Sr6FeRh3O12 (space group R32) was studied in derived from the RPA on the spins' coupling (on r2SCAN+U's orbitals) (remark: too small to rank the orders), where its RPA stabilization energy of the lowest antiferro- or ferrimagnetic order over FM equals -0.1 meV per magnetic atom. Within derived from the RPA on the spins' coupling (on r2SCAN+U's orbitals), AgSnF6 (space group P-1) (remark: too small to rank the orders) is found to have a RPA stabilization energy of the lowest antiferro- or ferrimagnetic order over FM of 0.4 meV per magnetic atom. NiS3O9 (space group Cc) was studied in derived from the RPA on the spins' coupling (on r2SCAN+U's orbitals) (remark: too small to rank the orders), where its RPA stabilization energy of the lowest antiferro- or ferrimagnetic order over FM equals 0.6 meV per magnetic atom. Within derived from the RPA on the spins' coupling (on r2SCAN+U's orbitals), Mn2FeSbO6 (space group R3) is found to have a RPA stabilization energy of the lowest antiferro- or ferrimagnetic order over FM of 88 meV per magnetic atom. Al2VO5 (space group Cmcm) was studied in derived from the RPA on the spins' coupling (on r2SCAN+U's orbitals) (remark: too small to rank the orders), where its RPA stabilization energy of the lowest antiferro- or ferrimagnetic order over FM equals -0.1 meV per magnetic atom. Sr2NiMoO6 (space group I4/m) was studied in derived from the RPA on the spins' coupling (on r2SCAN+U's orbitals), where its RPA stabilization energy of the lowest antiferro- or ferrimagnetic order over FM equals 14 meV per magnetic atom. Within derived from the RPA on the spins' coupling (on r2SCAN+U's orbitals), KCrF3 (space group I4/mcm) is found to have a RPA stabilization energy of the lowest antiferro- or ferrimagnetic order over FM of 8 meV per magnetic atom. Within derived from the RPA on the spins' coupling (on r2SCAN+U's orbitals), Rb3MnO3 (space group P21/c) is found to have a RPA stabilization energy of the lowest antiferro- or ferrimagnetic order over FM of 38 meV per magnetic atom. CsMnCrF6 (space group Imma) was studied in derived from the RPA on the spins' coupling (on r2SCAN+U's orbitals), where its RPA stabilization energy of the lowest antiferro- or ferrimagnetic order over FM equals 6 meV per magnetic atom. CaFe3Si4O12 (space group C2) was studied in derived from the RPA on the spins' coupling (on r2SCAN+U's orbitals) (remark: too small to rank the orders), where its RPA stabilization energy of the lowest antiferro- or ferrimagnetic order over FM equals 0.9 meV per magnetic atom. Within derived from the RPA on the spins' coupling (on r2SCAN+U's orbitals), kagome-staircase Mn3V2O8 is found to have a RPA stabilization energy of the lowest antiferro- or ferrimagnetic order over FM of 23 meV per magnetic atom. BaCoTeO6 (space group P312) was studied in derived from the RPA on the spins' coupling (on r2SCAN+U's orbitals) (remark: too small to rank the orders), where its RPA stabilization energy of the lowest antiferro- or ferrimagnetic order over FM equals -1.9 meV per magnetic atom. Within derived from the RPA on the spins' coupling (on r2SCAN+U's orbitals), SrCo2F6 (space group P-31m) (remark: too small to rank the orders) is found to have a RPA stabilization energy of the lowest antiferro- or ferrimagnetic order over FM of 0.0 meV per magnetic atom. RbYMnWO6 (space group P21) was studied in derived from the RPA on the spins' coupling (on r2SCAN+U's orbitals) (remark: too small to rank the orders), where its RPA stabilization energy of the lowest antiferro- or ferrimagnetic order over FM equals 4 meV per magnetic atom. Within derived from the RPA on the spins' coupling (on r2SCAN+U's orbitals), CaV4O9 (space group P4/n) is found to have a RPA stabilization energy of the lowest antiferro- or ferrimagnetic order over FM of 8.4 meV per magnetic atom. Within derived from the RPA on the spins' coupling (on r2SCAN+U's orbitals), CrOF (space group Pmmn) (remark: too small to rank the orders) is found to have a RPA stabilization energy of the lowest antiferro- or ferrimagnetic order over FM of 1 meV per magnetic atom. MnGa2Se4 (space group I-4) was studied in derived from the RPA on the spins' coupling (on r2SCAN+U's orbitals) (remark: too small to rank the orders), where its RPA stabilization energy of the lowest antiferro- or ferrimagnetic order over FM equals 0.1 meV per magnetic atom. NiAsO3 (space group P1) was studied in derived from the RPA on the spins' coupling (on r2SCAN+U's orbitals), where its RPA stabilization energy of the lowest antiferro- or ferrimagnetic order over FM equals 5.6 meV per magnetic atom. Within derived from the RPA on the spins' coupling (on r2SCAN+U's orbitals), CuVF6 (space group P-1) is found to have a RPA stabilization energy of the lowest antiferro- or ferrimagnetic order over FM of 7 meV per magnetic atom. CoIn2O4 (space group Fd-3m) was studied in derived from the RPA on the spins' coupling (on r2SCAN+U's orbitals) (remark: too small to rank the orders), where its RPA stabilization energy of the lowest antiferro- or ferrimagnetic order over FM equals 3.7 meV per magnetic atom. CaCr2Se4 (space group P2/m) was studied in derived from the RPA on the spins' coupling (on r2SCAN+U's orbitals) (remark: too small to rank the orders), where its RPA stabilization energy of the lowest antiferro- or ferrimagnetic order over FM equals -1.8 meV per magnetic atom. Within derived from the RPA on the spins' coupling (on r2SCAN+U's orbitals), MgCo4(TeO3)4Br2 (space group C2/c) (remark: too small to rank the orders) is found to have a RPA stabilization energy of the lowest antiferro- or ferrimagnetic order over FM of 4.2 meV per magnetic atom. Within derived from the RPA on the spins' coupling (on r2SCAN+U's orbitals), V4O5F7 (space group P1) (remark: too small to rank the orders) is found to have a RPA stabilization energy of the lowest antiferro- or ferrimagnetic order over FM of 2 meV per magnetic atom. β-Mn2V2O7 (space group C2/m) was studied in derived from the RPA on the spins' coupling (on r2SCAN+U's orbitals) (remark: too small to rank the orders), where its RPA stabilization energy of the lowest antiferro- or ferrimagnetic order over FM equals 0.6 meV per magnetic atom.